Computed values

Al2ScYN4 in #8; DFT-r2SCAN; CBM effective mass: 0.40 m0
BAlAs2 in #31; SevenNet-l3i5+D3(BJ) (machine-learned potential); volume per atom: 17.5 Å³/atom
MgLi6Cl8 Suzuki phase; DFT-PBE; volume per atom: 18.8 Å³/atom
AlGa2P2As in #119; DFT-PBEsol; bulk modulus B: 80 GPa
InH2F in #123; DFT-PBEsol; density of states N(E) averaged over approximately E_F ± 0.2 eV: 0.069 states/eV per atom
vacancy-ordered double perovskite cesium hexachlorostannate in #225, biaxial ε_∥ = -1%, (001) plane; DFT-PBEsol; lowest optical phonon frequency at Γ (imaginary shown as negative): 50.99 cm⁻¹
Ca5Co3Ge4O16 in P-1; PBE+U; volume per atom: 13.6 Å³/atom
SrBiO2I in Cmcm, -1% biaxial strain in the (010) plane; DFT-PBE; calculated minimum direct band gap: 3.270 eV
Sn2FeNaF11 in #12; PBE+U; ΔH_f: -2.81 eV per atom
GaAl2In3Se6, two-dimensional crystal, under an in-plane biaxial strain of +2.25%; WC; calculated electronic band gap: 1.50 eV
RuWN2 in #156; PET-OMat-S (machine-learned potential); c44: 26.70 GPa
Ag2Co2MnMg in #11; DFT-PBE; density of states N(E) averaged over approximately E_F ± 0.4 eV: 0.915 states/eV per atom; spin polarization around the Fermi energy: -23.73 %; largest on-site spin moment: 2.881 Bohr magnetons